Simulation summary

1. PdPt4Ru (space group P4/mmm), (110) surface, film 7.7 angstroms in thickness: rev-vdW-DF2 (remark: doubtful: it includes the strain energy of another functional's geometry) E_surf 2.4 J m-2
2. Pd5V2 (space group C2/c): DFT-HSE06 (remark: doubtful: it includes the strain energy of another functional's geometry) formation enthalpy -0.4 eV per atom
3. C5TaTi4 (space group I4/m), (001) surface, film 4.3 angstroms in thickness: PET-OMat-S (machine-learned potential) E_surf 1.7 J m-2
4. ordered Cd0.25Mg0.5Hg0.25S0.75Se0.25 (space group Amm2): PET-OMat-S+D3(BJ) (machine-learned potential) G_Hill 15.38 GPa, isotropic Young's modulus in the Voigt–Reuss–Hill (VRH) scheme 42.23 GPa, highest phonon frequency at q = 0 for the cell used in the calculation 349.1 cm-1, formation energy referenced to the Amm2 phases of CdHg3S3Se and CdMg3S3Se 7.720 meV per atom, polycrystalline Poisson's ratio ν (Hill average) 0.373, longitudinal sound speed in the polycrystalline material 4.103 km s⁻¹
5. ordered Ti2PdSi0.5Ge1.5 (space group Amm2): DFT-PBEsol B0 157 GPa
6. ScRh3 (space group Pm-3m), (111) surface, 6.7 Å film: DFT-r2SCAN E_surf 2.0 J m-2
7. Cd4Hg3S6Se (space group R3m), neutral Hg vacancy defect (Vac_Hg) (next to 1 S and 3 Se), 42-atom cell, μi = μi(pure element): PET-OMat-S+D3(BJ) (machine-learned potential) formation enthalpy 1.7 eV
8. monoclinic Cu2S3Si, vanadium-for-Si substitution, V doping level: 25%: DFT-PBEsol total spin magnetic moment of the cell 1 μB, maximum atom-resolved spin moment 0.966 μB